Calculated properties

## amorphous In-Ga-Zn-O (In:Ga:Zn = 2:1:1), In atom (neighbours O at 2.01, 2.07, 2.07 and 2.25 Å; nearest metal Zn at 3.16 Å; 2.31 Å from the defect) at an O vacancy (charge +1; the missing O was bonded to 1 In, 1 Ga and 1 Zn; nearest metals Ga at 1.6 Å, In at 2.3 Å, Zn at 2.6 Å, Ga at 3.4 Å and Zn at 3.5 Å)
LAK on r2SCAN geometries results
remark: a learned potential made the glass; this form is never the stable one in HSE06
s-projected atomic spin population (PAW sphere): 0.006 electrons
p contribution to the atom's net spin in its projector augmented-wave (PAW) sphere: 0.017 electrons
d-orbital spin population in the atom's PAW sphere: 0.011 electrons

## a-Si2N2O, reaction Si-O + HCl → Si-Cl + H-O of one molecule with one Si-O bond, at one 1.6 Å bond picked as typical, with the attacked Si bonded to 3 O and 1 N, and the leaving O to 2 Si at an angle of 145° to the bond
PBE0-D3(BJ) on r2SCAN+rVV10 geometries results
remark: not checked against measurements; a learned potential made the glass
relative energy ΔE of the reactant complex (free gas + empty glass = 0): 1.81 eV

## amorphous In-Ga-Zn-O (In:Ga:Zn = 3:2:1), Ga atom (bonded to 5 O; 3.49 Å from the defect) at an O vacancy (charge +2; the missing O was bonded to 2 In and 2 Ga; nearest metals In at 2.2 Å, Ga at 2.2 Å, Ga at 2.3 Å, In at 2.4 Å and In at 3.0 Å)
LAK on r2SCAN geometries results
remark: such values missed their lab check; a learned potential made the glass; includes a lasting rearrangement of the glass
⁷¹Ga quadrupole coupling C_Q (eQV_zz/h): 32.2 MHz

## amorphous HfO2 surface bearing 6.7 OH groups per nm², HfCl4 adsorbed on a full inhibitor layer of 2,2,6,6-tetramethyl-3,5-heptanedione (enol) (bound by Hthd + OH* → C11H19O2* + H2O; 1.7 per nm²), less one molecule per cell,, 1.19 nm² cell, gas at 10 Pa
transition-state theory on r2SCAN+rVV10 results
remark: not checked against measurements; one patch of a glass that a learned potential made; with estimated vibrations
log10 θ_mol,eq (fractional, non-reactive) at 250 °C: 0.0

## clean W(110) surface, reaction Mo(CO)6 → Mo(CO)5* + CO* at a full inhibitor layer of butyltrihydroxysilane (bound by Si(nBu)(OH)3 → SiC4H11O3* + ½ H2; 5.4 per nm²), less one molecule per cell,, 1.48 nm² cell, gas at 10 Pa
transition-state theory on r2SCAN+rVV10 results
remark: not checked against measurements; from a constrained structure, not a true saddle; other bonds change too; the inhibitors move aside, over an unknown barrier; the reference layer relaxed to a lower form; with estimated vibrations
log10 of the reverse rate constant in s⁻¹ at 250 °C: 5.9

## gaseous Al(OMe), name: methoxoaluminium
ωB97M-V without VV10//ωB97X-D3(BJ) results
remark: not checked against measurements
average static electronic dipole polarizability: 8.58 Å^3

## amorphous SiOCN with 11% H (modelled as Si40O40N18C10H14), reaction Si-O + H2 → Si-H + H-O of one molecule with one Si-O bond, at the bond with the lowest transition state found
r2SCAN+rVV10 results
remark: barely checked against measurements; the glass is a bond-switching model; probably about 0.2 eV too low, to judge by coupled cluster on molecules
barrier height from the molecule's lowest-energy configuration adjacent to the bond: 1.83 eV

## hydrogenated amorphous carbon with 36 atomic percent hydrogen (simulated as C96H54), one CO2 molecule, at one cell's lowest site, centred 2.44 Å from the nearest atom of the undisturbed glass, closest contact O to H 2.48 Å, at rest
r2SCAN+rVV10 results
remark: the glass is a bond-switching model; for the intact gas, which may also react with the glass
molecular Bader charge: -0.03 e
max. bond length (molecule): 1.169 angstrom
Δr_max of the host atoms: 0.09 angstrom
glass-network distortion energy ΔE_dist: 0.01 eV